Formula & System & Theory & Remark & Result \\
\hline
[Y(OH)$_3$(H$_2$O)$_4$] (solvent: water) & capped octahedral, singlet & ωB97M-V/SMD//B3LYP-D4 with no outer waters & - & E(HOMO) -10.032 eV; LUMO eigenvalue (state may have diffuse character) 0.526 eV; continuum solvation energy -208.4 kJ/mol; dipole moment 3.87 D \\
C$_4$H$_5$O$_4$(1−) (solvent: water) & singlet, protonated at carboxyl O; ligand, in any protonation state: succinate & ωB97M-V/SMD//B3LYP-D4 with no outer waters & - & E(HOMO) -9.522 eV; LUMO eigenvalue (state may have diffuse character) 1.020 eV; continuum solvation energy -314.8 kJ/mol; dipole moment relative to the centre of mass 12.21 D \\
[TeCl$_2$(OH)$_2$(H$_2$O)] (solvent: water) & five-coordinate, distorted square pyramid, S = 0 & ωB97M-V/SMD//B3LYP-D4 with no outer waters & - & E(HOMO) -9.950 eV; LUMO eigenvalue (state may have diffuse character) -0.007 eV; continuum solvation energy -96.9 kJ/mol; dipole moment 7.04 D \\
aqueous [Ru(SO4)(H2O)5] & octahedral, singlet, ligand bound by 1 sulfuryl O; ligand, in any protonation state: sulfate & ωB97M-V/SMD//B3LYP-D4 with no outer waters & a structure keeps a stray imaginary mode & E(HOMO) -8.020 eV; LUMO eigenvalue (state may have diffuse character) 0.526 eV; continuum solvation energy -296.9 kJ/mol; dipole moment 24.68 D \\
[Ir(OH)(H$_2$O)$_5$]2+ (solvent: water) & octahedral, spin multiplicity 1 & ωB97M-V/SMD//B3LYP-D4 with no outer waters & - & E(HOMO) -9.305 eV; LUMO eigenvalue (state may have diffuse character) 0.366 eV; continuum solvation energy -975.4 kJ/mol; dipole moment relative to the centre of mass 4.80 D \\
aqueous [Mn(SO4)(H2O)5] & octahedral, sextet, ligand bound by 1 sulfuryl O; ligand, in any protonation state: sulfate & ωB97M-V/SMD//B3LYP-D4 with no outer waters & - & E(HOMO) -9.227 eV; LUMO eigenvalue (state may have diffuse character) 0.468 eV; continuum solvation energy -353.0 kJ/mol; dipole moment 29.14 D \\
[Hf(C$_6$H$_4$O$_2$)(OH)$_2$(H$_2$O)$_2$] (solvent: water) & distorted octahedral, singlet, ligand bound by 2 phenolic O; ligand, in any protonation state: catecholate & ωB97M-V/SMD//B3LYP-D4 with no outer waters & - & E(HOMO) -7.671 eV; LUMO eigenvalue (state may have diffuse character) 0.603 eV; continuum solvation energy -200.7 kJ/mol; dipole moment 14.54 D \\
Zn(NO$_3$)(H$_2$O)$_5$⁺ (aq) & octahedral, singlet, ligand bound by 1 O; ligand, in any protonation state: nitrate & ωB97M-V/SMD//B3LYP-D4 with no outer waters & - & E(HOMO) -10.502 eV; LUMO eigenvalue (state may have diffuse character) 0.405 eV; continuum solvation energy -420.9 kJ/mol; dipole moment relative to the centre of mass 19.64 D \\
aqueous [CoF4(OH)(H2O)]²⁻ & octahedral, singlet & ωB97M-V/SMD//B3LYP-D4 with no outer waters & - & E(HOMO) -9.600 eV; LUMO eigenvalue (state may have diffuse character) 1.037 eV; continuum solvation energy -972.2 kJ/mol; dipole moment relative to the centre of mass 7.55 D \\
[Ru(C$_2$F$_3$O$_2$)(H$_2$O)$_5$]2+ (solvent: water) & octahedral, doublet, ligand bound by 1 carboxyl O; ligand, in any protonation state: trifluoroacetate & ωB97M-V/SMD//B3LYP-D4 with no outer waters & - & E(HOMO) -10.436 eV; LUMO eigenvalue (state may have diffuse character) -1.698 eV; continuum solvation energy -1023.6 kJ/mol; dipole moment relative to the centre of mass 26.11 D \\
[B(C$_2$H$_3$O$_2$)(OH)$_2$] (solvent: water) & trigonal planar, singlet, ligand bound by 1 carboxyl O; ligand, in any protonation state: acetate & ωB97M-V/SMD//B3LYP-D4 with no outer waters & - & E(HOMO) -10.971 eV; LUMO eigenvalue (state may have diffuse character) 0.664 eV; continuum solvation energy -41.2 kJ/mol; dipole moment 5.70 D \\
aqueous [MoO2(C6H5O3)(OH)(H2O)] & distorted octahedral, singlet, ligand bound by 1 carbonyl O and 1 phenolic O; ligand, in any protonation state: maltolate & ωB97M-V/SMD//B3LYP-D4 with no outer waters & - & E(HOMO) -8.900 eV; LUMO eigenvalue (state may have diffuse character) 0.078 eV; continuum solvation energy -118.4 kJ/mol; dipole moment 16.31 D \\
aqueous [Cu(H2PO4)(H2O)5]⁺ & octahedral, doublet, ligand bound by 1 phosphoryl O, protonated at phosphoryl O ×2; ligand, in any protonation state: phosphate & ωB97M-V/SMD//B3LYP-D4 with no outer waters & - & E(HOMO) -10.858 eV; LUMO eigenvalue (state may have diffuse character) -0.844 eV; continuum solvation energy -379.0 kJ/mol; dipole moment relative to the centre of mass 14.89 D \\
aqueous [CaF(H2O)7]⁺ & dodecahedral, singlet & ωB97M-V/SMD//B3LYP-D4 with no outer waters & - & E(HOMO) -11.602 eV; LUMO eigenvalue (state may have diffuse character) 0.392 eV; continuum solvation energy -321.2 kJ/mol; dipole moment relative to the centre of mass 9.67 D \\
[BOF(OH)$_2$]²⁻(aq) & singlet, tetrahedral structure & ωB97M-V/SMD//B3LYP-D4 with no outer waters & - & E(HOMO) -8.390 eV; LUMO eigenvalue (state may have diffuse character) 0.937 eV; continuum solvation energy -1059.9 kJ/mol; dipole moment relative to the centre of mass 2.94 D \\
aqueous [Fe(C6H5O7)(H2O)3] & octahedral, sextet, ligand bound by 1 alcohol O and 2 carboxyl O, protonated at carboxyl O; ligand, in any protonation state: citrate & ωB97M-V/SMD//B3LYP-D4 with no outer waters & - & E(HOMO) -9.772 eV; LUMO eigenvalue (state may have diffuse character) -1.133 eV; continuum solvation energy -311.6 kJ/mol; dipole moment 25.13 D \\
aqueous [RuO(HO2)(O2)(OH)(H2O)] & trigonal bipyramidal, triplet, ligand bound by 2 O, protonated at O; ligand, in any protonation state: peroxide & ωB97M-V/SMD//B3LYP-D4 with no outer waters & a ligand is largely a radical, so the oxidation state is only formal & E(HOMO) -9.274 eV; LUMO eigenvalue (state may have diffuse character) -1.400 eV; continuum solvation energy -109.6 kJ/mol; dipole moment 9.63 D \\
[CrCl(H$_2$O)$_5$]2+ (solvent: water) & octahedral, S = 3/2 & ωB97M-V/SMD//B3LYP-D4 with no outer waters & - & E(HOMO) -10.667 eV; LUMO eigenvalue (state may have diffuse character) -0.612 eV; continuum solvation energy -977.7 kJ/mol; dipole moment relative to the centre of mass 10.46 D \\
Ru(NH$_3$)$_3$(OH)(H$_2$O)$_2$⁺ (aq) & octahedral, spin multiplicity 1 & ωB97M-V/SMD//B3LYP-D4 with no outer waters & - & E(HOMO) -7.185 eV; LUMO eigenvalue (state may have diffuse character) 0.587 eV; continuum solvation energy -307.2 kJ/mol; dipole moment relative to the centre of mass 9.62 D \\
[MnF$_2$(H$_2$O)$_4$] (solvent: water) & octahedral, S = 5/2 & ωB97M-V/SMD//B3LYP-D4 with no outer waters & - & E(HOMO) -8.405 eV; LUMO eigenvalue (state may have diffuse character) 0.590 eV; continuum solvation energy -169.9 kJ/mol; dipole moment 5.13 D \\
[Al(NH$_2$OH)(OH)(H$_2$O)$_4$]2+ (solvent: water) & octahedral, singlet, ligand bound by 1 O on N, protonated at amine N; ligand, in any protonation state: hydroxylamine & ωB97M-V/SMD//B3LYP-D4 with no outer waters & - & E(HOMO) -11.029 eV; LUMO eigenvalue (state may have diffuse character) 0.329 eV; continuum solvation energy -896.6 kJ/mol; dipole moment relative to the centre of mass 3.44 D \\
[TeO$_2$(OH)$_2$]²⁻(aq) & singlet seesaw complex & ωB97M-V/SMD//B3LYP-D4 with no outer waters & - & E(HOMO) -8.732 eV; LUMO eigenvalue (state may have diffuse character) 1.014 eV; continuum solvation energy -965.6 kJ/mol; dipole moment relative to the centre of mass 5.02 D \\
aqueous [Si(C7H4O3)(OH)3]⁻ & trigonal bipyramidal, singlet, ligand bound by 1 carboxyl O and 1 phenolic O; ligand, in any protonation state: salicylate & ωB97M-V/SMD//B3LYP-D4 with no outer waters & - & E(HOMO) -8.688 eV; LUMO eigenvalue (state may have diffuse character) 0.786 eV; continuum solvation energy -261.2 kJ/mol; dipole moment relative to the centre of mass 10.98 D \\
C$_6$H$_7$O$_7$(1−) (solvent: water) & singlet, protonated at alcohol O and carboxyl O ×2; ligand, in any protonation state: citrate & ωB97M-V/SMD//B3LYP-D4 with no outer waters & - & E(HOMO) -9.639 eV; LUMO eigenvalue (state may have diffuse character) 0.907 eV; continuum solvation energy -311.9 kJ/mol; dipole moment relative to the centre of mass 9.25 D \\
aqueous [Hg(C2H3N3)(OH)(H2O)]⁺ & T-shaped, singlet, ligand bound by 1 ring N, protonated at ring N; ligand, in any protonation state: 1,2,4-triazole & ωB97M-V/SMD//B3LYP-D4 with no outer waters & - & E(HOMO) -10.963 eV; LUMO eigenvalue (state may have diffuse character) 0.340 eV; continuum solvation energy -320.7 kJ/mol; dipole moment relative to the centre of mass 9.95 D \\
aqueous-phase [Cu(C$_3$H$_3$N$_2$)$_2$]− & linear, singlet, ligand bound by 2 ring N; ligand, in any protonation state: imidazole & ωB97M-V/SMD//B3LYP-D4 with no outer waters & - & E(HOMO) -8.216 eV; LUMO eigenvalue (state may have diffuse character) 1.099 eV; continuum solvation energy -199.8 kJ/mol; dipole moment relative to the centre of mass 2.13 D \\
aqueous-phase [Si(C$_6$H$_5$O$_3$)(OH)$_4$]− & trigonal bipyramidal, singlet, ligand bound by 1 phenolic O; ligand, in any protonation state: maltolate & ωB97M-V/SMD//B3LYP-D4 with no outer waters & - & E(HOMO) -8.443 eV; LUMO eigenvalue (state may have diffuse character) 0.806 eV; continuum solvation energy -287.5 kJ/mol; dipole moment relative to the centre of mass 12.58 D \\
aqueous [Cd(C3H4N2)(H2O)5]²⁺ & octahedral, singlet, ligand bound by 1 ring N, protonated at ring N; ligand, in any protonation state: pyrazole & ωB97M-V/SMD//B3LYP-D4 with no outer waters & - & E(HOMO) -9.891 eV; LUMO eigenvalue (state may have diffuse character) 0.267 eV; continuum solvation energy -837.2 kJ/mol; dipole moment relative to the centre of mass 10.89 D \\
aqueous-phase [SnF(OH)$_2$]− & trigonal pyramidal, S = 0 & ωB97M-V/SMD//B3LYP-D4 with no outer waters & - & E(HOMO) -8.460 eV; LUMO eigenvalue (state may have diffuse character) 1.059 eV; continuum solvation energy -297.5 kJ/mol; dipole moment relative to the centre of mass 8.03 D \\
aqueous [MoO3Cl]⁻ & tetrahedral, singlet & ωB97M-V/SMD//B3LYP-D4 with no outer waters & - & E(HOMO) -10.672 eV; LUMO eigenvalue (state may have diffuse character) 0.562 eV; continuum solvation energy -235.4 kJ/mol; dipole moment relative to the centre of mass 2.92 D \\
aqueous-phase [Ru(C$_3$H$_2$O$_4$)$_2$(H$_2$O)$_2$]− & octahedral, doublet, ligand bound by 4 carboxyl O; ligand, in any protonation state: malonate & ωB97M-V/SMD//B3LYP-D4 with no outer waters & - & E(HOMO) -9.010 eV; LUMO eigenvalue (state may have diffuse character) -0.714 eV; continuum solvation energy -356.8 kJ/mol; dipole moment relative to the centre of mass 14.82 D \\
aqueous [Pb(HO2)(H2O2)(OH)] & distorted trigonal pyramidal, singlet, ligand bound by 1 O and 1 OH, protonated at O ×2 and coordinated O; ligand, in any protonation state: peroxide & ωB97M-V/SMD//B3LYP-D4 with no outer waters & - & E(HOMO) -9.115 eV; LUMO eigenvalue (state may have diffuse character) 0.469 eV; continuum solvation energy -165.8 kJ/mol; dipole moment 12.36 D \\